DFT results

formula; symmetry; theory; electron DOS effective mass [mₑ]; conduction band effective density of states Nc at 300 K [cm^-3]; E_CB2 − E_CB1 [eV]; mh [mₑ]; m*_DOS,h [mₑ]; Nv at 300 K [cm^-3]
monoclinic Sr3O2Cl2; No. 12; r2SCAN+rVV10; 0.43; 7.2e+18; 0.76; 6.9; 13; 1.2e+21
C10H16ClN; P21; r2SCAN+rVV10; 2.8; 1.2e+20; 0.30; 4.8; 4.1; 2.1e+20
C5H3BrOS; P21/c; r2SCAN+rVV10; 5.6; 3.3e+20; 0.00; 3.8; 6.1; 3.8e+20
orthorhombic SnCa2S4; No. 40; r2SCAN+rVV10; 0.70; 1.5e+19; 0.19; 1.4; 3.0; 1.3e+20
MgScAlO4; R3m; DFT (r2SCAN); 9.9; 7.8e+20; 0.31; 2.7; 11; 9.2e+20
monoclinic CuBiGe2O6; No. 15; DFT (r2SCAN); 1.3; 3.9e+19; 0.69; 17; 17; 1.7e+21
tetragonal BaCs2I2Cl2; No. 139; r2SCAN+rVV10; 0.38; 5.8e+18; 0.19; 4.9; 8.3; 6e+20
monoclinic Hg2CaCs2Se4; No. 12; r2SCAN+rVV10; 0.26; 3.4e+18; 0.34; 1.1; 2.4; 9.5e+19